r2SCAN run on La3Si2N3O4 (I-4m2, #119), in the La3Ti2N3O4 lattice finished: mean nearest-neighbour distance = 2.149 Å, Si-site bond length averaged over the 5 nearest neighbours = 1.937 Å
PBEsol run on SbAlSe2Te, sheet, in the SbScSe2Te lattice finished: mean nearest-neighbour distance = 2.738 Å, thickness between the outermost atoms = 6.419 Å, Al-site bond length averaged over the 6 nearest neighbours = 2.738 Å
PBEsol run on TiWO5 (I4mm, #107), in the SnWO5 lattice finished: mean nearest-neighbour distance = 1.884 Å, Ti-site bond length averaged over the 5 nearest neighbours = 1.947 Å
PBEsol run on SnIn (Imma, #74) (remark: doubtful) finished: mean nearest-neighbour distance = 3.303 Å, b = 9.446 Å
rev-vdW-DF2 run on Sn3CdO4 (C2/m, #12), in the Sn3GeO4 lattice finished: mean nearest-neighbour distance = 2.180 Å, Cd-site bond length averaged over the 2 nearest neighbours = 2.294 Å
r2SCAN run on CSi3 (P3m1), +2.4% biaxial strain in the (0001) plane, other dimensions held finished: mean nearest-neighbour distance = 2.064 Å, shortest C–X distance (X in the first shell) = 1.910 Å, distance from carbon to the furthest atom in its first coordination sphere = 2.100 Å
PBE run on Hg4SeTe3 (P3m1, #156), in the Cd4SeTe3 lattice finished: mean nearest-neighbour distance = 2.799 Å, Hg-site bond length averaged over the 4 nearest neighbours = 2.824 Å
PBE run on MgZnGeSe4 (C2/m), on the lattice of MgZnSnSe4 finished: mean nearest-neighbour distance = 2.496 Å, Ge-site bond length averaged over the 6 nearest neighbours = 2.708 Å
PBEsol run on NbTiO4 (P4/mmm, #123), +1.6% strain along [001], no Poisson relaxation finished: mean nearest-neighbour distance = 2.120 Å, shortest Nb–X distance (X in the first shell) = 2.122 Å, distance from niobium to the furthest atom in its first coordination sphere = 2.122 Å
PBEsol run on SrCuNiAs2 (I-4m2), +3% uniaxial strain along [100], other dimensions held finished: mean nearest-neighbour distance = 2.570 Å, shortest As–X distance (X in the first shell) = 2.393 Å, distance from arsenic to the furthest atom in its first coordination sphere = 2.439 Å
PBEsol run on PtRh2Ni3Al6 (Pmm2, #25), under biaxial strain of +4.5% in the (100) plane, other dimensions fixed finished: mean nearest-neighbour distance = 2.604 Å, shortest Rh–X distance (X in the first shell) = 2.616 Å, distance from rhodium to the furthest atom in its first coordination sphere = 3.156 Å
r2SCAN+rVV10 run on GaB2N2P (Amm2, #38), in the AlB2N2P lattice finished: mean nearest-neighbour distance = 1.571 Å, average Ga-site bond length (first coordination sphere) = 1.804 Å
PBEsol run on Sr4RhTaO8 (C2/m, #12), shear strain of +4.5% between the [100] and [010] directions finished: mean nearest-neighbour distance = 2.112 Å, shortest Ta–X distance (X in the first shell) = 1.939 Å, distance from tantalum to the furthest atom in its first coordination sphere = 1.993 Å
rVV10 run on Re2SSe2Te (P3m1, #156), in the Sn2SSe2Te lattice finished: mean nearest-neighbour distance = 2.688 Å, average Re-site bond length (first coordination sphere) = 2.668 Å
LDA run on barium hydride iodide (P4/nmm, #129), shear strain of +2.25% between the [100] and [001] directions finished: mean nearest-neighbour distance = 2.886 Å, shortest H–X distance (X in the first shell) = 2.635 Å, distance from hydrogen to the furthest atom in its first coordination sphere = 2.655 Å
PBE run on Mg6Zn2PN (P4/mmm, #123), in the Mg6Zn2BN lattice finished: mean nearest-neighbour distance = 2.330 Å, P-site bond length averaged over the 6 nearest neighbours = 2.287 Å
PBE run on FeBC (P63mc), on the lattice of OsBC finished: mean nearest-neighbour distance = 1.770 Å, Fe-site bond length averaged over the 14 nearest neighbours = 2.544 Å
PBE run on MgP2SnS6, sheet finished: mean nearest-neighbour distance = 2.202 Å, thickness between the outermost atoms = 3.385 Å, unit cell dimension a = 6.405 Å, Sn-site bond length averaged over the 6 nearest neighbours = 2.950 Å
r2SCAN run on Ti3Pd3GeSi2 (P-62m, #189), under biaxial strain of -3.6% in the (0001) plane, other dimensions fixed finished: mean nearest-neighbour distance = 2.445 Å, shortest Ti–X distance (X in the first shell) = 2.617 Å, distance from titanium to the furthest atom in its first coordination sphere = 3.223 Å
r2SCAN run on ZrV5CN5 (P3m1, #156), in the ZrNb5CN5 lattice finished: mean nearest-neighbour distance = 2.181 Å, V-site bond length averaged over the 6 nearest neighbours = 2.201 Å
PBEsol run on WO2 (P42/mnm), on the lattice of MnO2 finished: mean nearest-neighbour distance = 1.819 Å, W-site bond length averaged over the 6 nearest neighbours = 1.877 Å
PBEsol run on SnSi3O8 (Cmmm, #65), in the GeSi3O8 lattice finished: mean nearest-neighbour distance = 1.772 Å, Sn-site bond length averaged over the 6 nearest neighbours = 1.959 Å
rVV10 run on TaPtSe4 (P2/m), on the lattice of TiPtSe4 finished: mean nearest-neighbour distance = 2.589 Å, Ta-site bond length averaged over the 6 nearest neighbours = 2.621 Å
PBE run on Cu3In (Pm-3m, #221), in the Cu3Ge lattice finished: mean nearest-neighbour distance = 2.635 Å, In-site bond length averaged over the 12 nearest neighbours = 2.635 Å
PBEsol run on PtSnS (P2_13, #198), shear strain of +3.38% between the [110] and [001] directions finished: mean nearest-neighbour distance = 2.485 Å, shortest S–X distance (X in the first shell) = 2.444 Å, distance from sulfur to the furthest atom in its first coordination sphere = 2.554 Å
PBEsol run on CsBiO3 (Pm-3m, #221), -2.4% strain along [001], no Poisson relaxation finished: mean nearest-neighbour distance = 2.322 Å, shortest Bi–X distance (X in the first shell) = 2.119 Å, distance from bismuth to the furthest atom in its first coordination sphere = 2.171 Å
r2SCAN run on monoclinic barium bismuthate (C2/m, #12), shear strain of +3.38% between the [100] and [010] directions finished: mean nearest-neighbour distance = 2.264 Å, distance from barium to the furthest atom in its first coordination sphere = 2.995 Å
PBE run on MgCd (P3m1, #156), under biaxial strain of +4.5% in the (0001) plane, other dimensions fixed finished: mean nearest-neighbour distance = 3.123 Å, shortest Mg–X distance (X in the first shell) = 3.118 Å, distance from magnesium to the furthest atom in its first coordination sphere = 3.370 Å
PBEsol run on GaAlP2 (R3m, #160), under biaxial strain of +4.5% in the (0001) plane, other dimensions fixed finished: mean nearest-neighbour distance = 2.397 Å, shortest Ga–X distance (X in the first shell) = 2.396 Å, distance from gallium to the furthest atom in its first coordination sphere = 2.448 Å
PBE+D3(BJ) run on MgHgBr4 (P-4m2, #115), in the MgHgCl4 lattice finished: mean nearest-neighbour distance = 2.529 Å, Br-site bond length averaged over the 2 nearest neighbours = 2.529 Å
PBE run on rock-salt lanthanum phosphide, in the LaSe lattice finished: mean nearest-neighbour distance = 3.052 Å, P-site bond length averaged over the 6 nearest neighbours = 3.052 Å
PBEsol run on Mo2GeO2, sheet finished: mean nearest-neighbour distance = 1.979 Å, thickness between the outermost atoms = 5.718 Å, unit cell dimension a = 3.216 Å, Mo-site bond length averaged over the 2 nearest neighbours = 1.838 Å